SevenNet-0 (machine-learned potential) run on copper indium oxide (11-20) (R3m), 5.1 Å slab finished: surface energy = 0.5 J/m2